Calculated properties

Q: What does v2-sregTM give for MoIr (P4/mmm)?
A: The density of states within about 0.2 eV of the Fermi energy is 0.502 states/eV per atom and the mean magnitude of the group velocity on the Fermi surface is 7.480 10⁵ m/s.

Q: What does LDA+U give for ZnAlBTe4 (I-4)?
A: The mean atomic volume is 26.7 Å^3/atom.

Task: estimate the DFT (PBEsol) result for orthorhombic NbTiO4 (Cmmm) (remark: without LO-TO splitting).
Answer: highest phonon wavenumber at q = 0 (without LO–TO splitting) 659 1/cm

Q: What does MACE-MPA-0+D3(BJ) (machine-learned potential) give for monoclinic NiSr2BaO4 (C2/c) (at 5 GPa) (remark: without LO-TO splitting)?
A: The highest phonon wavenumber at q = 0 (without LO–TO splitting) is 555 1/cm.

Q: What does DFT (PBEsol) give for rhombohedral Al3InAsSb3 (R3m)?
A: The minimum optical phonon frequency ω_min at the Γ point (imaginary modes negative) is 49.87 1/cm.

Q: What does DFT (PBEsol) give for tetragonal GaCuMg4 (I422) (remark: without LO-TO splitting)?
A: The highest phonon wavenumber at q = 0 (without LO–TO splitting) is 266 1/cm.

Task: estimate the AM05 result for tetragonal AgSr2LiO4 (P4/mmm) (+3% uniaxial strain along [001], other dimensions held) (remark: without LO-TO splitting).
Answer: highest phonon wavenumber at q = 0 (without LO–TO splitting) 569 1/cm

Q: What does r2SCAN+rVV10 give for monoclinic SnHfSSe3 (Cm)?
A: The calculated direct gap Eg,dir is 1.342 eV.